DFT results

Si: the Si(001) surface with 1 B and 2 Si added, structure 486bfb | PBEsol | energy relative to the starting structure: 0.47 eV